First-principles data

r2SCAN ΔSCF on r2SCAN+rVV10 geometries run on amorphous SiO₂ surface with OH at an areal density of 4.1 nm⁻², C atom (in a molecule with no bond to the surface; bonded to 3 H and C) of intact adsorbed acetic acid, surface coverage 0.69 nm⁻² (remark: its lab check passed, but had no case like this; one small patch, and a learned potential made the glass; the surface is metastable, as it has a lower form) finished: C 1s core-electron binding energy (CEBE) from the adsorbate-free substrate's vacuum level on a scale anchored to one measured line = 291.16 eV
PBEsol ΔSCF on r2SCAN+rVV10 geometries run on bare Mo(110), C atom (bonded to H and 2 C, and to 3 Mo of the surface; one of 2 alike) of intact adsorbed (benzene)(1,3-cyclohexadiene)ruthenium, coverage 0.89 per nm² (remark: its lab check passed, but had no case like this; partly dissociated, with a bond stretched by over 18%) finished: C 1s core-level binding energy relative to EF (calibrated against one experimental peak) = 284.59 eV